Hf₂NbTiN₄ in Pmm2 was studied in DFT (r2SCAN), where its DOS near EF (about ±0.2 eV) equals 0.345 states/eV per atom.
V₂CSn MAX phase in P6₃/mmc was studied in DFT (LDA), where its DOS near EF (about ±0.2 eV) equals 0.736 states/eV per atom.